First-principles data

Formula; Symmetry; Method; Volume [Å³ per atom]
triclinic PtSnSbS4Cl3; P-1, no. 2; r²SCAN+rVV10; 25.3